{"formula": "amorphous InGaZnO4 cooled from the melt at 3 K/ps", "case": "O atom (bonded to 1 In, 1 Ga and 2 Zn; 3.65 Å from the defect) at interstitial H (charge +1; as a hydroxyl; nearest metals Ga at 2.5 Å, Ga at 2.6 Å, In at 2.6 Å, In at 2.7 Å and In at 2.7 Å)", "xc": "r²SCAN", "remark": "such values missed their lab check; a learned potential made the glass", "¹⁷O quadrupolar coupling constant C_Q [MHz]": -2.49, "electric field gradient asymmetry parameter": 0.71}